[r²SCAN] NdPO4 (P2_1/c), at 600 K: cubic forces at classical thermal displacements percent of harmonic = 18, four phonon percent of heat carrying phonons scattering = 14, tunnelling percent of conductivity = 23
[r²SCAN] Zr3O (P6_322), at 300 K: cubic forces at classical thermal displacements percent of harmonic = 14, four phonon percent of heat carrying phonons scattering = 3, tunnelling percent of conductivity = 1
[r²SCAN] Mo3Te4 (R-3), at 300 K: cubic forces at classical thermal displacements percent of harmonic = 18, four phonon percent of heat carrying phonons scattering = 3, tunnelling percent of conductivity = 2
[r²SCAN] SnZn2GeP4 (I-4), at 600 K: cubic forces at classical thermal displacements percent of harmonic = 23, four phonon percent of heat carrying phonons scattering = 19, tunnelling percent of conductivity = 1
[r²SCAN] GaScLa2O6 (P2_1/c), at 600 K: cubic forces at classical thermal displacements percent of harmonic = 20, four phonon percent of heat carrying phonons scattering = 10, tunnelling percent of conductivity = 27
[r²SCAN] La3MnGaS7 (P63), at 600 K: cubic forces at classical thermal displacements percent of harmonic = 26, four phonon percent of heat carrying phonons scattering = 10, tunnelling percent of conductivity = 28
[r²SCAN] ZrMgO3 (R-3), at 600 K: cubic forces at classical thermal displacements percent of harmonic = 20, four phonon percent of heat carrying phonons scattering = 9, tunnelling percent of conductivity = 15
[r²SCAN] SrCuO2 (Cmcm), at 300 K: cubic forces at classical thermal displacements percent of harmonic = 18, four phonon percent of heat carrying phonons scattering = 5, tunnelling percent of conductivity = 3
[r²SCAN] Pt2CaSr7O12 (R32), at 600 K: cubic forces at classical thermal displacements percent of harmonic = 22, four phonon percent of heat carrying phonons scattering = 8, tunnelling percent of conductivity = 23
[r²SCAN] PdSb2O6 (P4_2/mnm), at 300 K: cubic forces at classical thermal displacements percent of harmonic = 14, four phonon percent of heat carrying phonons scattering = 7, tunnelling percent of conductivity = 1
[r²SCAN] Zn4OS3 (P-43m), at 300 K: cubic forces at classical thermal displacements percent of harmonic = 21, four phonon percent of heat carrying phonons scattering = 18, tunnelling percent of conductivity = 1
[r2SCAN+rVV10] YLaTe3 (Cmcm), at 300 K: cubic forces at classical thermal displacements percent of harmonic = 19, four phonon percent of heat carrying phonons scattering = 14, tunnelling percent of conductivity = 10
[r2SCAN+rVV10] HgCd4Te5 (R3m), at 300 K: cubic forces at classical thermal displacements percent of harmonic = 25, four phonon percent of heat carrying phonons scattering = 37, tunnelling percent of conductivity = 8
[r2SCAN+rVV10] ScYBa2S5 (Cmc2_1), at 300 K: cubic forces at classical thermal displacements percent of harmonic = 18, four phonon percent of heat carrying phonons scattering = 6, tunnelling percent of conductivity = 8
[r²SCAN] olivine-type Mg2GeS4, at 600 K: cubic forces at classical thermal displacements percent of harmonic = 24, four phonon percent of heat carrying phonons scattering = 9, tunnelling percent of conductivity = 20
[r²SCAN] RuNiHf2Sb2 (I-42d), at 600 K: cubic forces at classical thermal displacements percent of harmonic = 17, four phonon percent of heat carrying phonons scattering = 5, tunnelling percent of conductivity = 5